According to r2SCAN-L, Ni substituting for Fe in Sr3TiFe2O9 (space group P-3m1) (1 in 6) has a density of states within about 0.4 eV of the Fermi level of 0.180 states/eV per atom, a spin polarisation near the Fermi level of -5.54 %, a net spin moment of the cell of 19.9 μB and a largest spin moment on one atom of 3.017 μB.